Calculated properties

- surface step MoF5* + Si* → MoF4* + SiF* on the Si-terminated Mo3Si(110) surface carrying 8.9 preadsorbed Si per nm², 1.35 nm² cell: rev-vdW-DF2 (remark: this method missed its lab check on clean surfaces' barriers; the clean surface's value is doubtful; only an estimate, as no saddle converged) transition-state energy relative to that on the clean surface, both referenced to the gas phase 0.90 eV